Substitutional In on the Cd site (site 4 of 4) in ZnCd₄S₄Se [Imm2, no. 44] (1 in every 12 substituted) was studied in HSE06 (remark: doubtful: it includes the strain energy of another functional's geometry), where its substitution energy equals 1.22 eV. ScGa₃Y₂N₆ [C2, no. 5] was studied in PET-MAD-S 1.6 (machine-learned potential), where its energy of formation equals -1.04 eV/atom. Within HSE06, a (010) slab of ScAlO₃ (scandium aluminate) [P2₁/m, no. 11] (6.5 Å thick) is found to have an ionization energy of 6.40 eV. In₂Ir₃ScZr [Pm, no. 6] was studied in HSE06 (remark: doubtful: it includes the strain energy of another functional's geometry), where its energy of mixing from Sc2Ir3In2 and Zr2Ir3In2 in the R3m structure equals 4.049 meV/atom.